With DFT-LDA, we obtain for Ba$_{4}$AsCl$_{5}$ (Immm, orthorhombic) (remark: doubtful: it includes the strain energy of another functional's geometry) a formation energy of -2.34 eV/atom. With r2SCAN meta-GGA, we obtain for Ta$_{2}$NbAsP$_{2}$ (Amm2, orthorhombic) a formation energy of -0.93 eV/atom. With r²SCAN+D3(BJ), we obtain for Sc$_{2}$In$_{2}$GaN$_{5}$ (C2/m, monoclinic) (remark: doubtful: it includes the strain energy of another functional's geometry) a formation energy of -0.91 eV/atom. With r²SCAN+rVV10, we obtain for ZrWPtS6 (P3m1) a formation energy of -0.96 eV/atom. Calculations on PtCu$_{2}$Al (F$\bar{4}$3m, cubic) with HSE06 hybrid DFT yield a formation energy of -0.55 eV/atom. With vdW-DF3-opt1, we obtain for CaAlF$_{6}$ (Fm$\bar{3}$m, cubic) a formation energy of -3.27 eV/atom. With HSE06 hybrid DFT, we obtain for W2Mo4CoRu3 (Amm2) a formation energy of 0.05 eV/atom. With SCAN+rVV10, we obtain for CuGaSeTe (I212121) a formation energy of -0.36 eV/atom. With r²SCAN+D3(BJ), we obtain for NaLiZrF$_{6}$ (P312, trigonal) a formation energy of -3.66 eV/atom. With BLYP, we obtain for TaRhCu$_{4}$ (F$\bar{4}$3m, cubic) a formation energy of -0.11 eV/atom. Calculations on ZnSiS$_{3}$ (R$\bar{3}$, rhombohedral) with vdW-DF-C09 yield a formation energy of -0.76 eV/atom. Calculations on ZrV$_{2}$C$_{2}$ (R$\bar{3}$m, rhombohedral) with r²SCAN+SOC yield a formation energy of -0.65 eV/atom. With DFT-LDA, we obtain for NbAg (P4/nmm, tetragonal) a formation energy of 0.09 eV/atom. Calculations on In$_{2}$SiO (I$\bar{4}$2d, tetragonal) with r2SCAN meta-GGA yield a formation energy of -0.48 eV/atom. With TM, we obtain for Ti$_{5}$Rh$_{3}$ (Im$\bar{3}$m, cubic) (remark: doubtful: it includes the strain energy of another functional's geometry) a formation energy of -0.59 eV/atom. With DFT (PBEsol), we obtain for ordered Cs$_{0.5}$Rb$_{0.5}$S (Imm2, orthorhombic) a formation energy of -0.96 eV/atom. With DFT-LDA, we obtain for Sc$_{3}$C$_{2}$ (R$\bar{3}$c, rhombohedral) a formation energy of -0.50 eV/atom. With PET-MAD-S 1.6 (machine-learned potential), we obtain for BeGeN$_{2}$ (I$\bar{4}$2d, tetragonal) a formation energy of -0.80 eV/atom. Calculations on Zn2SnSiAs4 (I-42m) with HSE06 hybrid DFT yield a formation energy of -0.26 eV/atom. With DFT (PBEsol), we obtain for Hf2MoPt (Fm-3m) a formation energy of -0.62 eV/atom. Calculations on Au$_{2}$Sb (Fm$\bar{3}$m, cubic) with AM05 (remark: doubtful: it includes the strain energy of another functional's geometry) yield a formation energy of 0.10 eV/atom. Calculations on La2YScO6 (P1) with DFT (PBEsol) yield a formation energy of -3.54 eV/atom. With r2SCAN meta-GGA, we obtain for Ba$_{3}$MgO$_{4}$ (R$\bar{3}$c, rhombohedral) a formation energy of -2.68 eV/atom. With DFT (PBEsol), we obtain for Pb$_{2}$Cd$_{2}$SSe$_{3}$ (R3m, rhombohedral) a formation energy of -0.51 eV/atom.